Compound; Space group; Functional; Average volume per atom [Å3/atom]
MoNbO4; P-421m; DFT (PBEsol); 11